GaBrCl₂ in No. 70 by r2SCAN+rVV10, averaged at 300 K → direction-averaged hole mass 1.49 m0
Hf5As4 in P63/mcm by r2SCAN → magnetic moment per atom 0.00 μ_B/atom
Cs₆Pb₅InBr₁₈(001) surface in No. 2 by r2SCAN+rVV10 → surface formation energy 0.24 J m-2
PrPtSb in P63mc, (0001) surface by r2SCAN → surface formation energy 1.19 J m-2
Rb₂PtTe₂ in No. 71 by r2SCAN+rVV10 → calculated band gap 1.15 eV
Zr₂O₃(001) surface in No. 115 by PBEsol → surface formation energy 1.36 J m-2
Hg₇In₂Se₈S₂ in No. 81 by r2SCAN+rVV10 → G-modulus 13 GPa, E 35 GPa
RbSc(CO₃)₂(011̄2) surface in No. 148 by r2SCAN → surface formation energy 0.50 J m-2
LaOsAl₂ in No. 63 by PBEsol → volume 20.0 Å³/atom
Bi₂Se₂S in No. 62 by r2SCAN+rVV10 → hydrogenic acceptor binding energy 7.3 meV, hydrogenic acceptor radius 19.3 angstrom, E_b (hydrogenic donor) 1.8 meV, donor Bohr radius 77.0 angstrom, static dielectric constant for point-charge screening 52.5
La₄Ni₁₃Br in No. 166 by r2SCAN (remark: the magnetic order is undecided) → magnetic moment per atom 0.14 μ_B/atom
Fe₄Ir₃Al in No. 47 by r2SCAN → largest local moment 3.25 Bohr magnetons, net magnetization 1.55 T, absolute DOS spin polarization at E_F 0.00 %, min(E_non-FM) − E_FM 25 meV per magnetic atom